DFT results

| formula | space group | functional | net magnetic moment μ [μB/atom] |
|---|---|---|---|
| Al2S5Zr | No. 156 | r2SCAN+rVV10 | 0.0 |